DFT results

[r2SCAN] hexagonal BaNi₃Ag₂ in #191: density of states within about 0.2 eV of the Fermi level = 0.908 states/eV per atom
[PBEsol] triclinic RbGaBr₆ in #1: elastic Debye temperature = 81.69 K
[SOGGA] monoclinic In₃GaPSb₃ in #6: bulk modulus = 50 GPa
[PBEsol+DMFT] Fe2Ga2S5 in P-3m1 (remark: not the ground state): largest lasting moment of a d shell in the paramagnet = 3.760 μB, largest instantaneous moment of a d shell = 3.797 μB